MS2 run on AlZn3 [R-3m], +3% biaxial strain in the (0001) plane finished: D(E) averaged from about 0.2 eV below to about 0.2 eV above E_F = 0.280 states/eV per atom
LDA run on CsCl-type PdLi [Pm-3m] finished: D(E) averaged from about 0.2 eV below to about 0.2 eV above E_F = 0.349 states/eV per atom, average Fermi velocity = 7.789 10⁵ m/s
HISS run on Ti6Cd2Cu [Fmmm], +1.5% uniaxial strain along [010] finished: D(E) averaged from about 0.2 eV below to about 0.2 eV above E_F = 0.314 states/eV per atom
HSE06 run on tetragonal Mg2Ni2Y [I4/mmm, #139] finished: D(E) averaged from about 0.2 eV below to about 0.2 eV above E_F = 0.464 states/eV per atom, Hill-averaged shear modulus G_H = 16.32 GPa, E_Hill = 45.61 GPa, second-order elastic constant C11 = 89.41 GPa, second-order elastic constant C12 = 69.37 GPa, second-order elastic constant C13 = 58.79 GPa
r²SCAN run on Ti2AlSi [P4/mmm] finished: D(E) averaged from about 0.2 eV below to about 0.2 eV above E_F = 0.579 states/eV per atom, average Fermi velocity = 5.202 10⁵ m/s
HSE06 run on monoclinic CN2NbTa2 [Pm, #6], +1.5% shear strain between [100] and [010] finished: D(E) averaged from about 0.2 eV below to about 0.2 eV above E_F = 0.166 states/eV per atom, strain energy per atom = 1.350 meV atom⁻¹, shear stress τ = 2.477 GPa
vdW-DF3-opt2 run on rhombohedral AuLa2 [R-3m, #166], on the lattice of La2Rh finished: D(E) averaged from about 0.2 eV below to about 0.2 eV above E_F = 1.142 states/eV per atom, average Fermi velocity = 3.380 10⁵ m/s
LDA run on monoclinic ordered SnS0.5Se0.5Te [Pm, #6] finished: D(E) averaged from about 0.2 eV below to about 0.2 eV above E_F = 0.325 states/eV per atom
AM05 run on tetragonal InRuZr2 [P4/mmm, #123] finished: D(E) averaged from about 0.2 eV below to about 0.2 eV above E_F = 0.799 states/eV per atom
r²SCAN run on tetragonal IrO2 [P42/mnm, #136], +1% uniaxial strain along [100] finished: D(E) averaged from about 0.2 eV below to about 0.2 eV above E_F = 0.480 states/eV per atom, free-carrier plasma energy averaged over all directions = 3.911 eV, directionally averaged resistivity–mean free path product = 11.94 10⁻¹⁶ Ω m², strain energy per atom = 0.347 meV atom⁻¹, σ (uniaxial, tension positive) = 1.052 GPa
HSE06 run on Sc2RuPt [P4/mmm], +3% biaxial strain in the (100) plane, other dimensions held (remark: doubtful) finished: D(E) averaged from about 0.2 eV below to about 0.2 eV above E_F = 0.188 states/eV per atom, average Fermi velocity = 6.680 10⁵ m/s
PBEsol run on hexagonal PTiV [P-62m, #189] finished: D(E) averaged from about 0.2 eV below to about 0.2 eV above E_F = 1.250 states/eV per atom, Hill-averaged shear modulus G_H = 105.8 GPa, E_Hill = 270.0 GPa, second-order elastic constant C11 = 340.3 GPa, second-order elastic constant C12 = 149.9 GPa, second-order elastic constant C13 = 135.6 GPa
PBEsol run on VWAl [Cmcm] finished: D(E) averaged from about 0.2 eV below to about 0.2 eV above E_F = 0.466 states/eV per atom, Hill-averaged shear modulus G_H = 81.25 GPa, E_Hill = 215.5 GPa, free-carrier plasma energy averaged over all directions = 4.296 eV, directionally averaged resistivity–mean free path product = 13.93 10⁻¹⁶ Ω m², ν (Hill average) = 0.326
HSE03 run on rhombohedral In2SSi [R-3m, #166] finished: D(E) averaged from about 0.2 eV below to about 0.2 eV above E_F = 0.353 states/eV per atom, average Fermi velocity = 8.988 10⁵ m/s
LDA run on trigonal Ir2Pt [P-3m1, #164] finished: D(E) averaged from about 0.2 eV below to about 0.2 eV above E_F = 1.107 states/eV per atom, average Fermi velocity = 5.083 10⁵ m/s
WC run on TaNbW2 [P2/m] finished: D(E) averaged from about 0.2 eV below to about 0.2 eV above E_F = 0.736 states/eV per atom, average Fermi velocity = 5.562 10⁵ m/s
BEEF-vdW run on tetragonal Nb3S2 [I4/mmm, #139] finished: D(E) averaged from about 0.2 eV below to about 0.2 eV above E_F = 0.454 states/eV per atom
HSE06 run on rhombohedral AuCu2In2Sb [R-3m, #166] finished: D(E) averaged from about 0.2 eV below to about 0.2 eV above E_F = 0.270 states/eV per atom
PBEsol run on FeB-type HfSi finished: D(E) averaged from about 0.2 eV below to about 0.2 eV above E_F = 0.223 states/eV per atom, Hill-averaged shear modulus G_H = 101.4 GPa, E_Hill = 251.8 GPa, ν (Hill average) = 0.242, speed of sound (longitudinal, polycrystalline) = 5.380 km/s, speed of sound (shear waves, polycrystal) = 3.140 km/s
rSCAN run on orthorhombic Mo2NiPt [Pmm2, #25] finished: D(E) averaged from about 0.2 eV below to about 0.2 eV above E_F = 0.763 states/eV per atom, average Fermi velocity = 3.560 10⁵ m/s
PBEsol run on Pd2CuSn4 [R-3m], +1.6% biaxial strain in the (10-10) plane finished: D(E) averaged from about 0.2 eV below to about 0.2 eV above E_F = 0.379 states/eV per atom, strain energy per atom = 3.725 meV atom⁻¹, ⟨σ_∥⟩ (tension positive) = 1.800 GPa
TASK run on CsCl-type AlRu finished: D(E) averaged from about 0.2 eV below to about 0.2 eV above E_F = 0.718 states/eV per atom, average Fermi velocity = 6.187 10⁵ m/s, free-carrier plasma energy averaged over all directions = 8.338 eV, directionally averaged resistivity–mean free path product = 5.509 10⁻¹⁶ Ω m²
rMS-RPBEl run on tetragonal RhSnSr [P4/nmm, #129], +3% uniaxial strain along [110] finished: D(E) averaged from about 0.2 eV below to about 0.2 eV above E_F = 0.833 states/eV per atom, strain energy per atom = 3.021 meV atom⁻¹, σ (uniaxial, tension positive) = 0.980 GPa
LDA run on orthorhombic CuGa2Ni2RuTa2 [C222, #21], on the lattice of V2CuRuNi2Ga2 finished: D(E) averaged from about 0.2 eV below to about 0.2 eV above E_F = 0.481 states/eV per atom